Formula & System & Method & Remark & Core-level Al 2p3/2 binding energy (from the vacuum level of the adsorbate-free surface, calibrated to one measured line) [eV] \\
\hline
am-Al$_2$O$_3$ with a surface OH concentration of 7.2 per nm² & surface Al atom (bonded to 4 O, and to C of the adsorbate; 1.5 Å below the adsorbate-free surface's top heavy atom) beside reacted ZnEt2 (split into C2H5Zn (on O) and C2H5 (on Al)), adsorbed at an areal density of 0.45/nm² & HSE06 ΔSCF on r²SCAN+rVV10 geometries & its lab check passed, but had no case like this; one small patch, and a learned potential made the glass; the surface is metastable, as it has a lower form; its calibration, in a metal, may not carry over; other products may be lower & 78.85 \\